With PBEsol + spin-orbit coupling, we obtain for Pt2YCa in P4/mmm a phonon energy at which the cumulative resistivity at 77 K reaches 50% of its total of 7.2 meV.

Calculations on Rh4SrAs2 in P4_2/mnm with DFT-r2SCAN yield a phonon energy at which the cumulative resistivity at 77 K reaches 50% of its total of 15 meV.

Calculations on TaB in Cmcm with PBEsol + spin-orbit coupling yield a phonon energy at which the cumulative resistivity at 77 K reaches 50% of its total of 21 meV.

With DFT-r2SCAN, we obtain for Rh2SrGe2 in I4/mmm a phonon energy at which the cumulative resistivity at 77 K reaches 50% of its total of 12 meV.

With DFT-r2SCAN, we obtain for 3R-CaGe2 a phonon energy at which the cumulative resistivity at 77 K reaches 50% of its total of 13 meV.

Calculations on ZnPtLaCa in Amm2 with PBEsol + spin-orbit coupling yield a phonon energy at which the cumulative resistivity at 77 K reaches 50% of its total of 7.6 meV.

With DFT-r2SCAN, we obtain for Mg2Lu Laves phase a phonon energy at which the cumulative resistivity at 77 K reaches 50% of its total of 8.5 meV.

Calculations on D022 Ni3V with DFT-r2SCAN yield a phonon energy at which the cumulative resistivity at 77 K reaches 50% of its total of 23 meV.

With DFT-r2SCAN, we obtain for Rh6LaGe4 in P-6m2 a phonon energy at which the cumulative resistivity at 77 K reaches 50% of its total of 16 meV.

With DFT-r2SCAN, we obtain for NiYC in P4_2/mmc a phonon energy at which the cumulative resistivity at 77 K reaches 50% of its total of 17 meV.

With DFT-r2SCAN, we obtain for Ti3CSe in Cmcm a phonon energy at which the cumulative resistivity at 77 K reaches 50% of its total of 18 meV.

Calculations on Y5SiS4 in I4/m with DFT-r2SCAN yield a phonon energy at which the cumulative resistivity at 77 K reaches 50% of its total of 16 meV.

With DFT-r2SCAN, we obtain for GaNb4C3 in P6_3/mmc a phonon energy at which the cumulative resistivity at 77 K reaches 50% of its total of 20 meV.

With DFT-r2SCAN, we obtain for ZrHg3 in Pm-3m a phonon energy at which the cumulative resistivity at 77 K reaches 50% of its total of 7.1 meV.

With PBEsol + spin-orbit coupling, we obtain for ThPd2Ge2 in I4/mmm a phonon energy at which the cumulative resistivity at 77 K reaches 50% of its total of 8.1 meV.

Calculations on ScPdPt2 in P4/mmm with DFT-r2SCAN yield a phonon energy at which the cumulative resistivity at 77 K reaches 50% of its total of 13 meV.

With DFT-r2SCAN, we obtain for eta-AuSn4 in Ccce a phonon energy at which the cumulative resistivity at 77 K reaches 50% of its total of 5.9 meV.

Calculations on Er5Si3 in P6_3/mcm with DFT-r2SCAN yield a phonon energy at which the cumulative resistivity at 77 K reaches 50% of its total of 8.1 meV.

Calculations on CaCu5-type Cu5Sr with DFT-r2SCAN yield a phonon energy at which the cumulative resistivity at 77 K reaches 50% of its total of 13 meV.

Calculations on MoZrSi in Pnma with DFT-r2SCAN yield a phonon energy at which the cumulative resistivity at 77 K reaches 50% of its total of 21 meV.

With DFT-r2SCAN, we obtain for Nb2InC MAX phase in P63/mmc a phonon energy at which the cumulative resistivity at 77 K reaches 50% of its total of 20 meV.

Calculations on Ru2Si in Pnma with DFT-r2SCAN yield a phonon energy at which the cumulative resistivity at 77 K reaches 50% of its total of 17 meV.

Calculations on RuScGe in P-62m with DFT-r2SCAN yield a phonon energy at which the cumulative resistivity at 77 K reaches 50% of its total of 12 meV.

Calculations on TiP-type HfAs in P63/mmc with PBEsol + spin-orbit coupling yield a phonon energy at which the cumulative resistivity at 77 K reaches 50% of its total of 13 meV.

Calculations on HfTa2C3 in Immm with PBEsol + spin-orbit coupling yield a phonon energy at which the cumulative resistivity at 77 K reaches 50% of its total of 15 meV.

Calculations on MnMo4Ta5 in P4/mmm with PBEsol + spin-orbit coupling yield a phonon energy at which the cumulative resistivity at 77 K reaches 50% of its total of 18 meV.

Calculations on shandite-type Pb2Rh3Se2 with PBEsol + spin-orbit coupling yield a phonon energy at which the cumulative resistivity at 77 K reaches 50% of its total of 7.8 meV.

With DFT-r2SCAN, we obtain for La2Ru3RhGe4 in P-4m2 a phonon energy at which the cumulative resistivity at 77 K reaches 50% of its total of 12 meV.

Calculations on IrV3Hf2 in R-3m with DFT-r2SCAN yield a phonon energy at which the cumulative resistivity at 77 K reaches 50% of its total of 17 meV.

With DFT-r2SCAN, we obtain for SrRh6As4 in P-6m2 a phonon energy at which the cumulative resistivity at 77 K reaches 50% of its total of 13 meV.

Calculations on Al2TbSi2 in P-3m1 with DFT-r2SCAN yield a phonon energy at which the cumulative resistivity at 77 K reaches 50% of its total of 11 meV.

With PBEsol + spin-orbit coupling, we obtain for Bi2GaHf6 in P-62m a phonon energy at which the cumulative resistivity at 77 K reaches 50% of its total of 11 meV.